We ran rev-vdW-DF2 on CHCHCHC(CH)CHC adsorbed on the Rh(111) surface precovered with 3.0 × 10^14 I atoms/cm² (simulation cell of 1.01 nm² in the surface plane) (remark: this method missed its lab check on clean surfaces) and found that its formation energy relative to CH4(g) and H2(g) is 7.38 eV and its adsorption energy penalty vs. the clean surface (positive = weaker binding) is 0.78 eV.
When (cyclopentadienyl)tris(dimethylamido)hafnium adsorbed on a full inhibitor layer of butylamine (bound by BuNH2 → C4H11N*; 1.7 per nm²), less one molecule per cell, on a-Si3N4 with an areal density of 4.3 per nm² for NH2 and 4.3 per nm² for NH (1.16 nm² supercell, gas pressure 10 Pa) is calculated with transition-state theory on r²SCAN+rVV10 (remark: not checked against measurements; one patch of a glass that a learned potential made; the slab has a lower form; with estimated vibrations), the base-10 logarithm of the equilibrium fractional coverage of the intact adsorbate at 250 °C, without reactions is -4.9.
We ran HSE06 hybrid DFT on interstitial H in a stack of amorphous HfO2 between TiN(111) electrodes with 5.2 extra O per nm² (0.9 Å from the outermost atomic plane of the electrode at interface 1, 8.6×10¹³ cm⁻²) (remark: one site in one model; includes a wider rearrangement of the stack; run without spin; not checked against measurements) and found that its E^f at E_F of the metal electrode, vs. H2 molecules is -0.83 eV.
We ran DFT (PBEsol) on wurtzite-type AlN with calcium substituted on 4.17% and silicon on 4.17% of the cation sites (stress-free, single Al44Ca2Si2N48 special quasirandom structure, lowest-barrier path found without constraints for polarization reversal in 48 formula units) (remark: not checked against measurements) and found that its ferroelectric switching barrier is 85.0 meV per formula unit.